Computed values

| compound | space group | system | theory | remark | result | expt. |
|---|---|---|---|---|---|---|
| SbPO4 (antimony(III) phosphate) | Cmcm | - | GGA-PBEsol | - | E_form -1.91 eV/atom | - |
| HfInSn | Cmcm | - | vdW-DF-C09 | - | calculated band-gap energy 0.00 eV | - |
| 4H-zinc sulphide | - | at 2.5 GPa | r²SCAN | - | calculated minimum direct band gap 2.896 eV | ZnS (4H, P63mc) at ambient pressure: band gap 3.85 eV |
| LiLuNiSn | F-43m | +2% biaxial strain in the (001) plane | HSE | without LO-TO splitting | highest phonon wavenumber at q = 0 (without LO–TO splitting) 371 cm⁻¹ | - |